DFT results

| compound | space group | system | experimental value | theory | result |
|---|---|---|---|---|---|
| spinel nickel orthogermanate | - | - | a = 8.221 Å (spinel) | HSE06 hybrid DFT | length of lattice vector a 8.228 Å; ρ 6.057 g/cc; average nearest-neighbour interatomic distance 1.857 Å; shortest bond length from Ni to its first coordination sphere 2.061 Å; distance from nickel to the furthest atom in its first coordination sphere 2.061 Å |
| cubic MnIn<sub>12</sub> | Im-3 | - | - | r2SCAN meta-GGA | length of lattice vector a 8.673 Å; ρ 7.294 g/cc; average nearest-neighbour interatomic distance 3.124 Å; shortest bond length from In to its first coordination sphere 3.124 Å; distance from indium to the furthest atom in its first coordination sphere 3.307 Å |
| tetragonal CsRbMgI4 | I4mm | - | - | HSE06 hybrid DFT | length of lattice vector a 5.874 Å; unit-cell parameter c 18.60 Å; ρ 3.882 g/cc; average nearest-neighbour interatomic distance 3.169 Å |
| monoclinic SbAs<sub>3</sub>Te<sub>6</sub> | P2<sub>1</sub>/m | - | - | HSE06 hybrid DFT | length of lattice vector a 11.88 Å; b-axis lattice constant 4.072 Å; unit-cell parameter c 13.76 Å; ρ 5.737 g/cc; average nearest-neighbour interatomic distance 2.715 Å; β angle of the conventional unit cell 104.7 deg |
| tetragonal WRu<sub>2</sub>Ni<sub>3</sub>Al<sub>4</sub> | P4mm | +3% uniaxial strain along [110] | - | r2SCAN meta-GGA | length of lattice vector a 2.977 Å; unit-cell parameter c 14.55 Å; ρ 8.631 g/cc; average nearest-neighbour interatomic distance 2.508 Å; shortest bond length from Ni to its first coordination sphere 2.458 Å; distance from nickel to the furthest atom in its first coordination sphere 2.977 Å |
| orthorhombic Fe<sub>2</sub>PdNi<sub>5</sub> | Pbam | +1% biaxial strain in the (001) plane | - | DFT (PBEsol) | length of lattice vector a 5.093 Å; b-axis lattice constant 10.17 Å; unit-cell parameter c 3.491 Å; ρ 9.396 g/cc; average nearest-neighbour interatomic distance 2.461 Å; shortest bond length from Fe to its first coordination sphere 2.436 Å |
| YWAs3 | P21/m | -0.5% biaxial strain in the (001) plane | - | r2SCAN meta-GGA | length of lattice vector a 7.327 Å; b-axis lattice constant 4.256 Å; unit-cell parameter c 10.08 Å; ρ 5.516 g/cc; average nearest-neighbour interatomic distance 2.494 Å; shortest bond length from W to its first coordination sphere 2.359 Å |
| orthorhombic Ag<sub>3</sub>Zn<sub>6</sub>Ga<sub>2</sub>BO<sub>12</sub> | I222 | +0.75% biaxial strain in the (010) plane | - | r2SCAN meta-GGA | length of lattice vector a 4.858 Å; b-axis lattice constant 8.128 Å; unit-cell parameter c 14.46 Å; ρ 6.155 g/cc; average nearest-neighbour interatomic distance 1.868 Å; shortest bond length from Zn to its first coordination sphere 1.985 Å |
| Cu4InGaAl2S8 | Amm2 | - | - | r2SCAN meta-GGA | length of lattice vector a 7.538 Å; b-axis lattice constant 7.530 Å; unit-cell parameter c 10.73 Å; ρ 4.083 g/cc; average nearest-neighbour interatomic distance 2.290 Å; shortest bond length from In to its first coordination sphere 2.464 Å |
| monoclinic C<sub>3</sub>HClTe<sub>3</sub> | P2<sub>1</sub>/c | at 4 GPa | - | r²SCAN+D3(BJ) | length of lattice vector a 3.951 Å; b-axis lattice constant 11.03 Å; unit-cell parameter c 14.18 Å; ρ 4.898 g/cc; average nearest-neighbour interatomic distance 1.673 Å; shortest bond length from H to its first coordination sphere 1.081 Å |
| triclinic C<sub>14</sub>H<sub>12</sub>Cl<sub>6</sub>Si<sub>2</sub> | P-1 | +1.5% biaxial strain in the (001) plane | - | HSE06+D3 | length of lattice vector a 6.536 Å; b-axis lattice constant 8.751 Å; unit-cell parameter c 9.432 Å; ρ 1.580 g/cc; average nearest-neighbour interatomic distance 1.318 Å; shortest bond length from C to its first coordination sphere 1.082 Å |
| cubic LiZrNiIn | F-43m | - | - | r2SCAN meta-GGA | length of lattice vector a 6.314 Å; ρ 7.170 g/cc; average nearest-neighbour interatomic distance 2.734 Å |